First-principles data

In2SeS2 (space group P-3m1) by r2SCAN+rVV10 => E_exfol 16.5 meV/Å^2, E_exfol/atom 42 meV atom⁻¹, E_exf (lower-energy stacking) 17.5 meV/Å^2, monolayer IP 6.91 eV
ZrSe2S (space group P21/m, monoclinic) by r2SCAN+rVV10 => E_exfol 21.3 meV/Å^2, E_exfol/atom 52 meV atom⁻¹, monolayer IP 5.89 eV, monolayer electron affinity 4.93 eV
HAs2PO6 (space group P21/c, monoclinic) by r2SCAN+rVV10 => E_exfol 13.7 meV/Å^2, E_exfol/atom 32 meV atom⁻¹, monolayer IP 7.29 eV, monolayer electron affinity 2.14 eV
NbS2 (space group R3m, rhombohedral) by r2SCAN+rVV10 => E_exfol 22.1 meV/Å^2, E_exfol/atom 71 meV atom⁻¹, monolayer IP 6.33 eV, monolayer electron affinity 6.05 eV